Simulation summary

| Compound | Case | Method | Remark | ΔE_form (ref. Al(s), CH₄(g), NH₃(g), H₂(g)) [eV] |
|---|---|---|---|---|
| Al(iPr-amd)(CH3) adsorbed on Al/Cu-terminated η2-CuAl(001) (axes b < c < a) | iPr-amd: N,N'-diisopropylacetamidinate | RPBE//rev-vdW-DF2 | the same calculation in rev-vdW-DF2 missed its lab check | 8.38 |